compound & symmetry & case & method & mean NN distance [Å] & shortest Pt–neighbor distance in the first coordination shell [Å] & longest Pt bond length in the first coordination shell [Å] \\
\hline
HfPtSe3Te & P3m1 & +1.5% biaxial strain in the (0001) plane, other dimensions held & r2SCAN+D3(BJ) & 2.642 & 2.574 & 2.632 \\